Simulation summary

nickel selenite (space group #62) | HSE06 (remark: not the ground state) | calculated widest gap near the Fermi level 4.189 eV | calculated gap between filled and empty levels 4.189 eV | largest spin moment on one atom 1.769 μB [experimental value: ordered moment 2.11 μB (perovskite, for Ni, 2.3 K, neutron powder diffraction)]